Simulation summary

AgPt<sub>2</sub>PdMg<sub>4</sub> (R-3m, #166), (01-12) surface plane, terminated by a half-occupied layer of PdAg, with 2 Mg beneath
functional: r2SCAN
surface energy γ̄ (mean of top and bottom surfaces): 1.26 J/m2
average isotropic surface stress (positive = tensile): 1.7 N/m

Ga<sub>3</sub>CuLa (I4mm, #107), (0 0 1) surface plane, La-terminated, with Ga beneath and, on the other side, Cu-terminated, with 2 Ga beneath
functional: r2SCAN
surface energy γ̄ (mean of top and bottom surfaces): 1.37 J/m2
average isotropic surface stress (positive = tensile): 0.5 N/m

L12 Pt3In (Pm-3m), (100) surface, ending in PtIn over 2 Pt and, on the other side, ending in 2 Pt over PtIn
functional: r2SCAN
surface energy γ̄ (mean of top and bottom surfaces): 1.70 J/m2
average isotropic surface stress (positive = tensile): 2.1 N/m

L10-ordered IrMn, (1 0 0) surface plane, Mn-terminated, with Ir beneath and, on the other side, Ir-terminated, with Mn beneath
functional: r2SCAN
surface energy γ̄ (mean of top and bottom surfaces): 2.67 J/m2
average isotropic surface stress (positive = tensile): 1.0 N/m